Calculated properties

Q: What does DFT-r2SCAN give for LaMgAl4 (P6/mmm)?
A: The position of the reflectivity dip is 510 nm and the reflectivity at the dip is 61 %.

Task: estimate the DFT-r2SCAN result for orthorhombic Pb2IF3 (Cmcm, no. 63).
Answer: lead 6s occupation number per atom 1.9, occupied Pb 6s band center relative to the valence band maximum -5.74 eV, lead 6p occupation number per atom 0.9, occupied Pb 6p band center relative to the valence band maximum -3.41 eV, iodine 5p occupation number per atom 5.4 and occupied I 5p band center relative to the valence band maximum -0.57 eV

Task: estimate the DFT-r2SCAN result for ScIr2Si4 (Pnma).
Answer: density of states at the Fermi level with spin-orbit coupling 0.20 per eV per atom and cohesive energy per atom with spin-orbit coupling (SOC) 5.84 eV per atom

In the lab, NaFePO4 (Pnma) shows a refractive index of 1.695 (maricite, at 589 nm).
Q: What does r²SCAN+U shifted to the HSE06 gap give for maricite-type sodium iron(II) phosphate?
A: The static index of refraction (electronic only) is 1.70, the optical dielectric constant is 2.88, the 589 nm refractive index is 1.71, the long-wavelength Δn is 0.014, the birefringence Δn at 589 nm is 0.015 and the Abbe number is 53.

Q: What does DFT-r2SCAN give for CaIrZnAl (C2/m)?
A: The interband part of Im ε(ω) at a photon energy of 0.5 eV is 68, the interband part of Im ε(ω) at a photon energy of 0.75 eV is 49, the interband part of Im ε(ω) at a photon energy of 1 eV is 29, the interband part of Im ε(ω) at a photon energy of 1.25 eV is 23, the interband part of Im ε(ω) at a photon energy of 1.5 eV is 20 and the interband part of Im ε(ω) at a photon energy of 2 eV is 15.

Q: What does DFT-r2SCAN give for tetragonal Mg4NiZn (I4/mcm, no. 140)?
A: The mean atomic volume is 18.4 Å³ per atom.

Task: estimate the DFT-r2SCAN result for monoclinic BiInAl2S6 (C2/c, no. 15).
Answer: bulk modulus 68 GPa

Q: What does r²SCAN+rVV10 give for monoclinic C8H16Br2S2Se (C2/c, no. 15)?
A: The mean Bader effective charge QB of C is -0.05 e, the mean Bader effective charge QB of H is 0.05 e, the mean Bader effective charge QB of Se is 0.33 e, the mean Bader effective charge QB of S is 0.07 e and the mean Bader effective charge QB of Br is -0.45 e.

Q: What does r²SCAN+rVV10 give for Na3Ba3SbAs2 (P-62m)?
A: The calculated direct band gap is 1.21 eV and the calculated E_gap with SO coupling is 1.17 eV.

Task: estimate the r²SCAN+U result for Mo2O2(PO4)(P2O7) (P-1).
Answer: calculated energy band gap 1.22 eV

Q: What does DFT-r2SCAN give for orthorhombic ZnRhF7 (Imma, no. 74)?
A: The energy above the hull (EAH) is 0.0 meV per atom, the cohesive energy is 3.35 eV per atom and the crystal density is 3.82 g/cc.

Task: estimate the r²SCAN+rVV10 shifted to the HSE06 gap result for triclinic RbIn2PuBr6 (P1, no. 1).
Answer: direct absorption onset at α = 1 μm⁻¹ 3.38 eV, calculated absorption onset relative to the band gap 0.53 eV, direct absorption onset at α = 10 μm⁻¹ 5.18 eV, optical absorption coefficient for vertical transitions at a wavelength of 589 nm 0.00 per μm and ideal solar cell efficiency for a 0.5 μm thick absorber with direct absorption only 2.1 %

Task: estimate the r²SCAN+rVV10 result for trigonal KNaNbBr6 (P-31c, no. 163).
Answer: shortest Nb–Br distance 2.58 angstrom, shortest Na–Br distance 2.91 angstrom and shortest K–Br distance 3.21 angstrom

Task: estimate the DFT-HSE06 result for orthorhombic Ca3AgO4 (Cmmm, no. 65).
Answer: calculated energy band gap 1.33 eV

Task: estimate the DFT-r2SCAN result for orthorhombic Ag3Au3In2 (Pmmm, no. 47).
Answer: interband part of Im ε(ω) at a photon energy of 3 eV 4.5 and interband part of Im ε(ω) at a photon energy of 5 eV 3.9

Task: estimate the DFT-r2SCAN result for rhombohedral Cr3RhS6 (R-3, no. 148).
Answer: ab-plane effective electron mass 0.59 m0 and electron mass parallel to the c-axis 0.24 m0